Within DD-PBE0 on HSE06 geometries, F on C's site next to interstitial N in 4H-SiC [P63mc] (4H polytype, charge +1, spin 1/2, on the hexagonal site of C, about Cs symmetry) (remark: a lower, rearranged state exists) is found to have a total spin population on the C atoms of 0.21 electrons, a total spin population on the F atoms of 0.09 electrons, a total spin population on the N atoms of 0.66 electrons and a total spin population on the Si atoms of 0.04 electrons.